Calculated properties

monolayer NbOBr2 in the NbOI2 structure, at +4% biaxial strain, relaxed from a polar start by PBEsol (remark: not checked against measurements) → 2D stress along the metal-oxygen chain axis (positive if tensile) 3.06 N/m, 2D stress along the halogen-bridged axis (positive if tensile) 2.63 N/m